Computed values

compound; space group; case; functional; remark; nH(295 K) from the magnitude of the mean Hall coefficient [×10²² cm⁻³]; Hall mobility μH at 295 K per nanometer of mean free path [cm²/Vs]
ReHfSi; P-62m, no. 189; crystal structure from r2SCAN; LAK + Boltzmann transport with a constant mean free path; "the same calculation in r2SCAN missed its lab check; so anisotropic that a polycrystal's value can lie far from the mean"; 0.362; 4.80
Ru2YSi2; I4/mmm, no. 139; crystal structure from r2SCAN; LAK + Boltzmann transport with a constant mean free path; the same calculation in r2SCAN missed its lab check; 3.73; 1.27
C15 Au2Na; -; crystal structure from r2SCAN; LAK + Boltzmann transport with a constant mean free path; the same calculation in r2SCAN missed its lab check; 4.00; 1.04
alpha-ThSi2-type strontium disilicide; -; crystal structure from r2SCAN; r2SCAN + Boltzmann transport with a constant mean free path; "this method missed its lab check; the bands' parts of the mean Hall coefficient nearly cancel, so unequal scattering could change even its sign"; 7.12; 0.358
PtNbSi; Pnma, no. 62; relaxed using the r2SCAN functional, b the shortest axis and c the longest; HSE06 + Boltzmann transport with a constant mean free path; the same calculation in r2SCAN missed its lab check; 1.45; 2.05
skutterudite Pt4LaGe12; -; crystal structure from r2SCAN; PBEsol + Boltzmann transport with a constant mean free path; the same calculation in r2SCAN missed its lab check; 2.85; 1.30
molybdenum monoboride (MoB); I41/amd, no. 141; crystal structure from r2SCAN; HSE06 + Boltzmann transport with a constant mean free path; the same calculation in r2SCAN missed its lab check; 6.65; 0.891
Cu4Hf3Ge2; P-62m, no. 189; crystal structure from r2SCAN; r2SCAN + Boltzmann transport with a constant mean free path; this method missed its lab check; 1.43; 1.51
niobium indium carbide MAX phase; -; crystal structure from r2SCAN; LAK + Boltzmann transport with a constant mean free path; the same calculation in r2SCAN missed its lab check; 14.5; 0.289
In2Ba; Imma, no. 74; structure optimized with r2SCAN, axes chosen so that c > b > a; HSE06 + Boltzmann transport with a constant mean free path; the same calculation in r2SCAN missed its lab check; 0.673; 1.40
Cs; Fm-3m; r2SCAN structure; r2SCAN+SOC + Boltzmann transport with a constant mean free path; the same calculation in r2SCAN missed its lab check; 0.819; 2.41
Ir3Ge7; Im-3m, no. 229; crystal structure from r2SCAN; LAK + Boltzmann transport with a constant mean free path; "the same calculation in r2SCAN missed its lab check; its Fermi surface is small, so slight doping could change this greatly"; 0.0209; 10.9